Calculated properties

When Si5C4Ge (space group I-4m2) (+1.5% uniaxial strain along [001], other dimensions held) is calculated with DFT-r2SCAN, the average distance from each atom to its closest neighbor is 1.953 Å, the shortest Ge–X distance (X in the first shell) is 2.329 Å and the maximum first-shell bond length around germanium is 2.329 Å.
When orthorhombic Sc<sub>3</sub>AlN<sub>4</sub> (space group Pmmm, No. 47) is calculated with r2SCAN+rVV10, the bulk modulus is 225 GPa.
We ran DFT (LDA) on cubic In<sub>2</sub>O (space group Pn-3m, No. 224) (pressurized to 2 GPa) and found that its D(E) averaged from about 0.2 eV below to about 0.2 eV above E<sub>F</sub> is 0.480 states/eV per atom.
When monoclinic Na<sub>2</sub>H<sub>2</sub>SbCl (space group Pm, No. 6) is calculated with MS2, the calculated energy band gap is 0.94 eV.
We ran DFT-PBEsol on trigonal CuBiSe<sub>2</sub> (space group P3m1, No. 156) and found that its volumetric mass density is 6.862 g/cc, its average distance from each atom to its closest neighbor is 2.506 Å, its cell length a is 4.055 Å, its c-axis lattice parameter is 7.316 Å and its first-shell ⟨d⟩ at the Se site is 2.384 Å.
When tetragonal Ba<sub>2</sub>ZrSnO<sub>6</sub> (space group P4/mmm, No. 123) (biaxially strained by +1% in the (001) plane) is calculated with DFT-PBEsol, the mean atomic volume is 14.6 A^3/atom.
We ran PBE+D3(BJ) on monoclinic BiInSb<sub>2</sub>Te<sub>6</sub> (space group Cm, No. 8) (under uniaxial strain of -1% in the [010] direction) and found that its cell length a is 20.15 Å, its unit-cell parameter b is 4.267 Å, its c-axis lattice parameter is 7.407 Å, its volumetric mass density is 7.007 g/cc, its average distance from each atom to its closest neighbor is 3.001 Å and its shortest Sb–X distance (X in the first shell) is 2.942 Å.
We ran HSE06@PBE on tetragonal NaSnClBr<sub>2</sub> (space group P4/mmm, No. 123) and found that its calculated energy band gap is 0.92 eV.